Simulation summary

* OH-terminated a-SiO₂, 4.1 OH/nm², etch step (*O)2Si(OH)2 + HCl(g) → (*O)SiCl(OH)2 + *OH (HCl breaking the Si-O back bond), Si site, starting Si-O bonds (Å): 1.60, 1.63, 1.64, 1.64, cell 1.45 nm²: ωB97M-V//r2SCAN+rVV10 with a CCSD(T) cluster correction (remark: r2SCAN+rVV10 missed its lab check on barriers; one patch of a glass that a learned potential made; one site of one small amorphous model; the surface is metastable, as it has a lower form) activation energy from the adsorbed state 1.59 eV, ΔE_TS (relative to the separated reactants) 1.28 eV, E_b,rev 1.16 eV, maximum energy climb along the reaction path, from any state to a later one 1.59 eV
* clean Si(001)-2×1, strained by −3.0% in its plane, reaction Si2H6(g) → Si2H5* + H* (dissociative adsorption) at the two atoms of one dimer (bare Si and bare Si), 2.22 nm² cell: HSE06-D3(BJ)//r2SCAN+rVV10 (remark: r2SCAN+rVV10 missed its lab check on barriers) activation energy from the adsorbed state 0.22 eV, energy of the transition state above the separated reactants -0.62 eV, energy barrier of the reverse step 2.08 eV, overall barrier height, largest energy difference between any state and a later, higher one 0.22 eV